Formula  Symmetry  System  Theory  Result
Hf2PdAl3  P63/mmc  neutral Al-on-Hf antisite, 36-atom cell  HSEsol  density of states within about 0.4 eV of the Fermi level 0.526 states/eV per atom
tetragonal NiV8  I4/mmm  neutral vacant vanadium site (8-fold site), 27 atoms per supercell  r²SCAN  density of states within about 0.4 eV of the Fermi level 1.209 states/eV per atom
orthorhombic As3Ca2Cu4Ge  C222  -  r²SCAN  density of states within about 0.4 eV of the Fermi level 0.273 states/eV per atom
hexagonal B6NbSc2  P6/mmm  -  PBEsol  density of states within about 0.4 eV of the Fermi level 0.178 states/eV per atom; shear modulus (Hill average) 243.3 GPa; Young's modulus (Hill average) 543.6 GPa; elastic constant C11 594.3 GPa; elastic constant C12 50.52 GPa; elastic constant C13 103.0 GPa